DFT results

| Compound | Space group | Case | Theory | Remark | Result |
|---|---|---|---|---|---|
| CsCl-type RuAl | - | sheared by +3% between the [001] and [110] axes | OFR2 | - | density of states within about 0.2 eV of the Fermi level 0.773 states/eV per atom; mean Fermi velocity 5.643 10⁵ m/s; energy relative to the unstrained cell 5.093 meV/atom; shear stress 4.145 GPa |
| MnPtCo3Ni3 | Amm2 | - | r2SCAN | doubtful: it includes the strain energy of another functional's geometry | formation energy -0.08 eV/atom |
| TiSi3O8 | P2/m | +1% (001) biaxial strain | r2SCAN | - | calculated band gap 1.59 eV |
| TaNb3Ru2Si4 | Cm | - | PET-OMat-S (machine-learned potential) | - | lowest optical phonon at the zone centre (negative if imaginary) 78.60 cm⁻¹ |